We ran rev-vdW-DF2 on the band of the Hf-N stretch of N bonded to two C and Hf (mixed with the rock of CH3 bonded to N; the higher in wavenumber of 2 such; one mode per cell) at the reacting site after the step Hf(NMe2)4 → Hf(NMe2)3* + NMe2* on Ru(0001), with a quarter layer of O in hcp hollows (2×2) (1.0 nm² cell) (remark: not checked against measurements; the product may have lower forms) and found that its infrared band strength per cell for out-of-plane polarisation is 0.1 km/mol.

When the band of the bend of OH bonded to Si (the higher in wavenumber of 2 such; one mode per cell) at the reacting site before the step O-H* + O-MoO2Cl* → (O)2MoO2* + HCl (earlier: MoO2Cl2 binds at O-H and loses Cl as HCl) on silicon (100)-(2×1) surface with one OH group and one hydrogen atom per dimer and the groups lined up on one side of the row (simulation cell of 1.2 nm²) is calculated with r²SCAN+rVV10 (remark: not checked against measurements), the infrared band strength per cell for out-of-plane polarisation is 9.1 km/mol.

When the band of the O-H stretch of hydrogen-bonded OH bonded to Si (the higher in wavenumber of 2 such; one mode per cell) at the reacting site after the step O-H* + Mo(NMe2)4 → O-Mo(NMe2)3* + HNMe2 on OH-terminated α-cristobalite SiO2(101) with 4.9 single Si-OH groups per nm² (simulation cell of 1.6 nm²) is calculated with DFT (PBEsol) (remark: not checked against measurements; the product may have lower forms), the infrared band strength per cell for out-of-plane polarisation is 15 km/mol.

We ran DFT (PBEsol) on the band of the O-H stretch of OH bonded to Ga (one mode per cell) at the reacting site before the step O-AlCl2* + H2O → O-AlCl(OH)* + HCl (earlier: AlCl3 monomer binds at O-H and loses Cl as HCl) on amorphous InGaZnO4 with 6.9 OH/nm² (simulation cell of 1.2 nm²) (remark: not checked against measurements; one small patch, and a learned potential made the glass) and found that its infrared band strength per cell for out-of-plane polarisation is 9.6 km/mol.

We ran rev-vdW-DF2 on the band of the skeletal bend at N bonded to two C and two Mo (mixed with the antisymmetric Mo-N stretch of N bonded to two C and two Mo; the lower in wavenumber of 2 such; one mode per cell) at the reacting site after the step SiMe3(NMe2) → SiMe3* + NMe2* on Mo(110)-(2×1)-O with O in threefold hollows at half-monolayer coverage (simulation cell of 1.1 nm²) (remark: not checked against measurements; the product may have lower forms) and found that its infrared band strength per cell for out-of-plane polarisation is 0.0 km/mol.

When the band of the bend of CH bonded to two C and Ru (the 4th highest in wavenumber of 4 such; 5 modes per cell) at the reacting site after the step N-H* + RuCp2 → N-Ru(C5H5)* + CpH on β-Si3N4(0001) with 6.0 NH2/nm² and 6.0 NH/nm² (simulation cell of 1.5 nm²) is calculated with rev-vdW-DF2 (remark: not checked against measurements; the product may have lower forms), the infrared band strength per cell for out-of-plane polarisation is 32 km/mol.

We ran r²SCAN+rVV10 on the band of the bend of OH bonded to two Al and Ru (the lower in wavenumber of 2 such; one mode per cell) at the reacting site after the step Ru(dmbd)(CO)3 → Ru(dmbd)(CO)2* + CO (dmbd = 2,3-dimethylbutadiene) on hydroxyl-covered (0001) face of alpha-Al2O3 with 15.3 bridged OH groups/nm² (simulation cell of 1.4 nm²) (remark: not checked against measurements; the product may have lower forms) and found that its infrared band strength per cell for out-of-plane polarisation is 0.0 km/mol.